compound & space group & case & method & remark & heat of formation [eV atom⁻¹] & observed \\
\hline
Sr2HfSnO6 & P4/mmm & - & LAK & doubtful: it includes the strain energy of another functional's geometry & -3.2 & - \\
indium gallium antimonide (In$_{2}$GaSb$_{3}$) & Cmc2$_{1}$ & - & PET-OMat-S+D3(BJ) (machine-learned potential) & - & 0.0 & - \\
ordered Ge$_{0.125}$Si$_{0.875}$C & P3m1 & - & SevenNet-0 (machine-learned potential) & - & -0.2 & - \\
intermetallic NiIn$_{3}$ & P6$_{3}$/mmc & - & LDA & doubtful: it includes the strain energy of another functional's geometry & 0.1 & - \\
CrVP2 & P-3m1 & - & GGA-PBEsol & - & -0.8 & - \\
Ga5NSb4 & P4/mmm & - & r²SCAN & - & 0.4 & - \\
niobium platinum phosphide (Nb$_{4}$Pt$_{3}$P$_{8}$) & P$\bar{4}$m2 & - & r²SCAN & doubtful: it includes the strain energy of another functional's geometry & -0.5 & - \\
ordered Cs$_{0.5}$Rb$_{0.5}$PbCl$_{3}$ & P4/mmm & - & PBE+D3(BJ) & doubtful: it includes the strain energy of another functional's geometry & -1.6 & - \\
GeSi3O8 & Immm & - & r²SCAN & - & -2.6 & - \\
potassium tin phosphide (KSn$_{3}$P$_{3}$) & Pnma & - & GGA-PBEsol & doubtful: it includes the strain energy of another functional's geometry & -0.2 & - \\
intermetallic Fe$_{3}$CoPtNi & P4mm & - & SevenNet-l3i5 (machine-learned potential) & - & -0.1 & - \\
intermetallic MnFeNi$_{6}$ & P4/mmm & - & GGA-PBEsol & doubtful: it includes the strain energy of another functional's geometry & -0.1 & - \\
SrZrSi2 & Amm2 & - & MACE-MPA-0 (machine-learned potential) & - & -0.4 & - \\
ordered In$_{0.25}$Ga$_{0.75}$Se & P3m1 & - & LDA & doubtful: it includes the strain energy of another functional's geometry & -0.5 & - \\
GeSiS4 & I-4 & - & PET-OMat-S (machine-learned potential) & - & -0.5 & - \\
MnSO4 & Cmcm & spins ferromagnetic & GGA-PBEsol & - & -1.5 & MnSO4 (Cmcm): formation enthalpy -1065.3 kJ/mol (298 K) \\